Task: estimate the AM05 result for PdAg3Au3In5 [P3m1].
Answer: density of states within about 0.4 eV of the Fermi level 0.389 states/eV per atom